1. NaYIn2Br6 in R3, #146: r2SCAN+rVV10 hole effective mass mh* harmonically averaged over directions 1.899 m₀
2. Cs2SeI4 in I4/mmm: GGA-PBEsol (remark: doubtful) hole effective mass mh* harmonically averaged over directions 4.110 m₀
3. ScNbO4 in Pnc2, #30: GGA-PBEsol (remark: doubtful) hole effective mass mh* harmonically averaged over directions 2.771 m₀
4. Cd2HgZnS4 in Pmm2, #25: GGA-PBEsol hole effective mass mh* harmonically averaged over directions 0.248 m₀, isotropic shear modulus μ (Hill approximation) 20.21 GPa, E_VRH 54.91 GPa, Hill-averaged Poisson ratio 0.358, vL (polycrystal) 4.075 km/s